Computed values

Crystal & Symmetry & Case & Theory & Remark & Result \\
\hline
In₂Cu₂AgNi₃ & R3m & - & GGA-PBEsol & - & enthalpy of formation 0.01 eV per atom \\
SnMg₃Si₂O₈ & C2/m & -1% biaxial strain in the (100) plane & GGA-PBEsol & - & V/N 11.9 A^3/atom \\
Cd₂Ag₂ScLaP₄ & P3m1 & - & vdW-DF-C09 & - & calculated energy band gap 0.48 eV \\
Al₄GaBP₆ & Cm & - & LDA & doubtful: it includes the strain energy of another functional's geometry & enthalpy of formation -0.42 eV per atom \\
BeAu2GeO4 & I-4 & - & GGA-PBEsol & - & enthalpy of formation -1.01 eV per atom \\
Ca₄TeSF₄ & Cmmm & - & GGA-PBEsol & - & strong-absorption onset (α = 10 μm⁻¹) 3.117 eV; reflectance at 589 nm 16.90 %; refractive index at 589 nm 2.396; k at 589 nm 0.000; refractive index at 193 nm 1.486; k at 193 nm 1.549 \\
AlAgSiTe₄ & I4̄ & - & LAK & - & electron effective mass m* 0.55 m0 \\
Mn₂Ni₃Co₅ & Amm2 & - & GGA-PBEsol & - & N(E) within ~0.2 eV of EF 1.377 states/eV per atom; spin polarization ratio near the Fermi energy 1.46 %; maximum spin magnetic moment on a single atom 1.371 μ_B \\
Mo₂Co₄AlTa & P4̄m2 & - & PET-OMat-S (machine-learned potential) & - & V/N 13.1 A^3/atom \\
Lu₂YFr₃S₆ & C2/m & - & HSE & - & calculated minimum vertical band gap 3.375 eV; hole effective mass (harmonic mean over directions) 0.560 m0 \\
ZrPdAuIn & F-43m & - & PET-OMat-S (machine-learned potential) & - & V/N 18.9 A^3/atom \\
VLiTe₂ & P6̄m2 & - & LDA & - & N(E) within ~0.4 eV of EF 0.678 states/eV per atom \\
Sr2RhFeSn2 & P-4m2 & - & PBEsol+SOC & not the ground state & magnetic moment 0.36 μB/atom \\
PtNi₅Ru₄ & Amm2 & on the lattice of Co4Ni5Pt & GGA-PBEsol & - & mean nearest-neighbour distance 2.469 angstrom; average of the 12 shortest interatomic distances from the Ru site 2.493 angstrom \\
PdFe & R3̄m & - & LDA & - & V/N 12.8 A^3/atom \\
Ba2Pd4AuSb3 & P-4m2 & - & AM05 & - & N(E) within ~0.2 eV of EF 0.485 states/eV per atom \\